| Formula | Space group | System | Functional | Mean NN distance [Å] | Slab thickness between the outermost nuclei [Å] | Separation of the closest pair of atoms [Å] |
|---|---|---|---|---|---|---|
| AlCoRuTi (110) surface | F-43m | film thickness 10.4 Å | r2SCAN | 2.494 | 8.538 | 2.390 |